- methylated a-SiO2 representing SiOCH, with surface densities of 2.8 nm⁻² for Si-CH3 and 1.4 nm⁻² for OH, bis(ethylcyclopentadienyl)ruthenium adsorbed on a full inhibitor layer of butyl(dimethylamino)dimethylsilane (bound by SiMe2(nBu)(NMe2) + H* → SiC6H15* + C2H7N; 0.7 per nm²), 1.45 nm² cell: r2SCAN+rVV10 (remark: one patch of a glass that a learned potential made; the slab may have a lower form) shortest distance from the molecule's C to the surface's H 2.58 Å, height of the precursor's Ru above the undisturbed layer's top heavy atom 0.7 Å, net Bader charge of the adsorbed molecule 0.02 e
- amorphous HfO2 with 6.7 OH per nm², (cyclopentadienyl)tris(dimethylamido)hafnium adsorbed on a full inhibitor layer of butanethiol (bound by BuSH + OH* → C4H9S* + H2O; 3.3 per nm²), less one molecule per cell,, 1.19 nm² cell: r2SCAN+rVV10 (remark: one patch of a glass that a learned potential made) shortest distance from the molecule's C to the surface's H 2.12 Å, height of the precursor's Hf above the undisturbed layer's top heavy atom 2.1 Å, net Bader charge of the adsorbed molecule 0.02 e